DFT results

## Pt7Co in Fm-3m
HSE06 hybrid DFT results
remark: doubtful
bulk elastic modulus: 256 GPa

## ZnSnGePAs in P1, #1
DFT (PBEsol) results
average volume per atom: 21.5 Å³ per atom

## Zr4Si2CN in P-3m1, #164
DFT (PBEsol) results
formation enthalpy: -1.08 eV/atom

## Nb2Rh2TlSb in I-42d, #122
TPSSh results
calculated E_g: 0.90 eV